{"formula": "C", "sg": "Fd-3m, #227", "case": "substitutional Mg neighboring substitutional Si, charge -1, spin 1/2, about Cs symmetry, nucleus: Mg with 9 C at 1.80 to 2.22 Å and 1 Si at 2.22 Å, part of the defect, 1.8 Å from the atom with the most spin", "xc": "r²SCAN on HSE06 geometries", "remark": "the isotropic part lacks core polarization", "isotropic HFCC of magnesium-25 [MHz]": 4.09, "²⁵Mg axial hyperfine parameter b (A∥ = a + 2b) [MHz]": -2.07}
{"formula": "MgO (magnesium oxide)", "sg": "Fm-3m, #225", "case": "S replacing O, charge +1, spin 1/2, about D2h symmetry, nucleus: Mg with 5 O at 1.95 to 2.14 Å and 1 S at 2.31 Å, 2.31 Å from the atom with the most spin, mean of 2 alike", "xc": "r²SCAN on HSE06 geometries", "remark": "the isotropic part lacks core polarization", "isotropic HFCC of magnesium-25 [MHz]": 1.63, "²⁵Mg axial hyperfine parameter b (A∥ = a + 2b) [MHz]": -0.03}